Computed values

According to r2SCAN, SnHgPb2Te2Se2 (P2/m) (remark: doubtful: the cell and its end members may not have kept one structure) has a mixing enthalpy with respect to P2/m Pb2HgSnTe4 and P2/m Pb2HgSnSe4 of 4.238 meV/atom.